DFT results

r²SCAN+rVV10 on r²SCAN geometries run on Ir (#225), decohesion at a (111) layer of niobium atoms substituting for iridium, niobium sheet concentration 3.91/nm², equivalent to 1 in every 4 primitive planar cells, neutral supercell, split at an interlayer distance of 2.22 Å (remark: the same calculation in r2SCAN missed its lab check) finished: change in the relaxed work of separation per Nb atom (its segregation energy from the crystal to the new surface, negative if it embrittles) = 0.18 eV, relative change in the relaxed work of separation (from the pure crystal's) = 1.9 %